Formula & Space group & System & Functional & Result \\
\hline
Ba3ScFe2O9 & P-3m1 & neutral Sc(Ba) (site 2 of 2), supercell size: 30 atoms & OFR2 & density of states within about 0.4 eV of the Fermi level 0.190 states/eV per atom; spin polarisation near the Fermi level -3.96 %; net spin moment of the cell 14.98 μB; largest spin moment on one atom 3.789 μB \\
La2Ir4CuSi3 & P-4m2 & neutral O interstitial, 30-atom cell & r2SCAN+D3(BJ) & density of states within about 0.4 eV of the Fermi level 0.427 states/eV per atom \\
Ti4SiN2 & Cmcm & O(N), 1 of 12 replaced & HSE & density of states within about 0.4 eV of the Fermi level 0.374 states/eV per atom \\
Si2CGe & Cm & neutral Si vacancy (site 6 of 8), 48-atom cell & GGA-PBEsol & density of states within about 0.4 eV of the Fermi level 0.247 states/eV per atom \\
CoSi & P21/c & Ir substituting for Co, 1 in 16 & r²SCAN & density of states within about 0.4 eV of the Fermi level 0.207 states/eV per atom \\
Sc3Te4 & Pbam & neutral Vac(Sc) (site 2 of 2), supercell size: 28 atoms & HSE & density of states within about 0.4 eV of the Fermi level 0.124 states/eV per atom \\
AlB6N4P3 & R3m & - & GGA-PBEsol & density of states within about 0.4 eV of the Fermi level 0.051 states/eV per atom \\
Sr4CaB3PN5 & Pm & widely separated impurity pair & r²SCAN & density of states within about 0.4 eV of the Fermi level 0.050 states/eV per atom \\